Computed values

formula, case, method, Born effective charge Z* of Sr (average) [e], Born effective charge Z* of Zr (average) [e], Born effective charge Z* of O (average) [e]
"polar orthorhombic (space group No. 29) ZrO2 with Sr on 3.12% of cation sites, compensating V_O on 1.56% and uncompensated V_O on 1.56% of O sites", "stress-free, one quasi-random Zr31SrO62 cell", r2SCAN+rVV10, 2.72, 5.30, -2.69